DFT results

formula  space group  functional  colour CIELAB (L*)  colour CIELAB (a*)  colour CIELAB (b*)  colour CIELAB (C*)
rhombohedral intermetallic Ti4V2Mo  No. 166  r²SCAN  77  2  3  3
trigonal FeZnSb2 (iron zinc antimonide)  No. 164  r²SCAN  81  1  1  1